Simulation summary

At the rev-vdW-DF2 level, atomic Zn adsorbed on Rh(111) shows a nearest surface Rh distance from adsorbate Zn of 2.53 Å.